Crystal  Symmetry  System  Theory  Remark  Result
V2BiLuO8  No. 82  -  r2SCAN-L  -  volume 12.1 Å³/atom
PbHfAlNaO6  No. 146  -  MS-PBEl  -  calculated band gap 1.85 eV
ZnPdSr2N  No. 123  -  HSE06  without LO-TO splitting  top optical phonon 612 cm-1
AsSeCl  No. 12  at 4 GPa  LDA  -  lowest optical phonon at the zone centre (negative if imaginary) 76.88 cm⁻¹
MgLa2Ca  No. 123  in the unit cell of CaLa2Zn  mBEEF  -  density of states within about 0.2 eV of the Fermi level 0.786 states/eV per atom; mean Fermi velocity 2.626 10⁵ m/s
Hg3CdSTe3  No. 38  ε_biax = +1.6% in the (001) plane, all other strains zero  Stillinger-Weber (force field)  without LO-TO splitting  top optical phonon 326 cm-1
NbCo2Zn  Fm-3m  -  PET-OMat-S (machine-learned potential)  -  volume 13.0 Å³/atom
Sn4Ge7Si  No. 156  biaxially strained by -3% in the (0001) plane  MACE-MPA-0 (machine-learned potential)  without LO-TO splitting  top optical phonon 327 cm-1